First-principles data

hexagonal actinium(III) bromide (AcBr3) (P6_3/m, No. 176)
functional: DFT-PBEsol
static dielectric constant: 8.5

trigonal silver yttrium selenide (AgYSe2) (P3m1, No. 156)
functional: DFT-PBE
remark: doubtful
static dielectric constant: 11.8

LiZnP (F-43m)
functional: DFT-PBEsol
static dielectric constant: 15.0
expt.: static permittivity = 9.6 (zincblende)

quartz-type germanium(IV) oxide, +2.4% biaxial strain in the (0001) plane, other dimensions held
functional: DFT-PBE
static dielectric constant: 6.3
expt.: unstrained GeO2 (phase not stated): static permittivity = 7.44 (in the basal plane, 298 K, infrared)

GaSc3O6 (R-3), at 6 GPa
functional: DFT-PBE
static dielectric constant: 17.1

orthorhombic magnesium silicon diphosphide (MgSiP2) (Pna2_1, No. 33)
functional: DFT-PBEsol
static dielectric constant: 11.3

hexagonal gallium mononitride
functional: RPBE
static dielectric constant: 11.3
expt.: static permittivity = 9 (wurtzite)

layered hexagonal aluminium nitride (P6_3/mmc, No. 194), -0.75% biaxial strain in the (10-10) plane
functional: DFT-PBE
static dielectric constant: 21.4
expt.: unstrained AlN (wurtzite, P63mc): static permittivity = 9.14 (300 K, reflectivity)